Computed values

RuAl(110)/Pca2_1-Hf$_{0.5}$Zr$_{0.5}$O$_{2}$(001)/RuAl(110) heterostructure under short-circuit boundary conditions, 8 cation planes thick, ordered alloy, CsCl-type RuAl strained to fit the film, abrupt single-domain model, polarization counted from cubic fluorite, with 1/2 O added and 1/2 H added for each outermost cation at its top interface, polarized toward the top interface, at the interface that the polarization points away from by r2SCAN+rVV10 (remark: not checked against measurements) → distance from the film's outermost cations to the electrode's first plane 2.72 Å, buckling of the electrode's first plane 0.27 Å, Bader charge of the nearer half of the electrode 3.97 e/nm², mean Bader charge of the film's outermost O -1.39 e, greatest height of the film's O beyond its outermost cations 1.57 Å
a shorted capacitor of wurtzite AlN (0001) between Ti-ended TiN(111) electrodes, 8 cation planes thick, rock-salt TiN strained to fit the film, abrupt single-domain model, with 2/3 N added for each outermost cation at its top interface, polarized away from the top interface, at the interface that the polarization points toward by r2SCAN+rVV10 (remark: not checked against measurements; an electrode reconstructed; the film reconstructed here) → distance from the film's outermost cations to the electrode's first plane 2.26 Å, buckling of the electrode's first plane 0.05 Å, Bader charge of the nearer half of the electrode 4.66 e/nm², mean Bader charge of the film's outermost N -2.41 e, greatest height of the film's N beyond its outermost cations -0.60 Å
a shorted capacitor of polar (Pca21) Hf0.5Zr0.5O2 (111) between Ir(111) electrodes, 6 cation planes thick, ordered alloy, fcc Ir strained to fit the film, abrupt single-domain model, polarization counted from cubic fluorite, with 1/2 O removed for each outermost cation at its top interface, polarized away from the top interface, at the interface that the polarization points toward by r2SCAN+rVV10 (remark: not checked against measurements) → distance from the film's outermost cations to the electrode's first plane 2.76 Å, buckling of the electrode's first plane 0.18 Å, Bader charge of the nearer half of the electrode -1.37 e/nm², mean Bader charge of the film's outermost O -1.24 e, greatest height of the film's O beyond its outermost cations 0.77 Å
a shorted capacitor of tetragonal (P4mm) KNbO3 (001) between VN(001) electrodes, 16 cation planes thick, ending in NbO2 below and KO above, rock-salt VN strained to fit the film, started as one domain, polarized away from the top interface, at the interface that the polarization points toward by r2SCAN+rVV10 (remark: not checked against measurements) → distance from the film's outermost cations to the electrode's first plane 2.08 Å, buckling of the electrode's first plane 0.23 Å, Bader charge of the nearer half of the electrode 1.17 e/nm², mean Bader charge of the film's outermost O -1.25 e, greatest height of the film's O beyond its outermost cations -0.02 Å
wurtzite Al$_{0.67}$Sc$_{0.33}$N(0001) thin-film capacitor with its top and bottom Mo(110) electrodes shorted together, 8 cation planes thick, ordered alloy with zigzag chains of the rarer cation, bcc Mo strained to fit the film, abrupt single-domain model, with 1/3 N removed and 1/3 O added for each outermost cation at its top interface, polarized away from the top interface, at the interface that the polarization points away from by r2SCAN+rVV10 (remark: not checked against measurements) → distance from the film's outermost cations to the electrode's first plane 2.66 Å, buckling of the electrode's first plane 0.45 Å, Bader charge of the nearer half of the electrode 1.85 e/nm², mean Bader charge of the film's outermost N -2.04 e, mean Bader charge of the film's outermost O -1.62 e, greatest height of the film's N beyond its outermost cations 0.85 Å
monoclinic P21/c Hf$_{0.5}$Zr$_{0.5}$O$_{2}$ (001) sandwiched between Ta-terminated TaN(111) electrodes under short-circuit conditions, 8 cation planes thick, ordered alloy, clamped to the polar phase's lattice, twofold axis a along the polar phase's long axis, rock-salt TaN strained to fit the film, abrupt single-domain model, at the narrower of its two interfaces by r2SCAN+rVV10 (remark: not checked against measurements; the film reconstructed here) → distance from the film's outermost cations to the electrode's first plane 2.60 Å, buckling of the electrode's first plane 0.44 Å, Bader charge of the nearer half of the electrode 3.80 e/nm², mean Bader charge of the film's outermost O -1.34 e, greatest height of the film's O beyond its outermost cations 1.39 Å
a shorted capacitor of wurtzite AlN (0001) between Ru(0001) electrodes, 8 cation planes thick, hcp Ru strained to fit the film, abrupt single-domain model, with 1/3 H added for each outermost cation at its top interface, polarized toward the top interface, at the interface that the polarization points toward by r2SCAN+rVV10 (remark: not checked against measurements) → distance from the film's outermost cations to the electrode's first plane 2.53 Å, buckling of the electrode's first plane 0.03 Å, Bader charge of the nearer half of the electrode -4.34 e/nm², mean Bader charge of the film's outermost H -0.32 e, mean Bader charge of the film's outermost N -2.38 e, greatest height of the film's H beyond its outermost cations 1.57 Å